CdTe, pair made of a Na-for-Cd substitution and a H interstitial, charge 0, C3v symmetry, atom: the defect's H, with 1 Te as neighbours by r2SCAN → largest wavenumber from the one-atom partial Hessian (rest of the lattice frozen) 2075 cm-1, ν̃_E (intermediate-stiffness axis, all other atoms fixed) 377 cm-1, lowest principal Einstein frequency of the atom with the rest of the lattice held fixed 375 cm-1
4H-SiC, pair made of a P-for-C substitution and a Si-on-C antisite, 4H polytype, charge +1, Cs symmetry, atom: the defect's Si, with 4 Si as neighbours by r2SCAN → largest wavenumber from the one-atom partial Hessian (rest of the lattice frozen) 543 cm-1, ν̃_E (intermediate-stiffness axis, all other atoms fixed) 523 cm-1, lowest principal Einstein frequency of the atom with the rest of the lattice held fixed 495 cm-1
theta-Al2O3, pair made of a Hf-for-Al substitution and a Si-for-Al substitution, charge -2, Cs symmetry, atom: the defect's Si, with 4 O as neighbours by HSE06 at r2SCAN's lattice → largest wavenumber from the one-atom partial Hessian (rest of the lattice frozen) 530 cm-1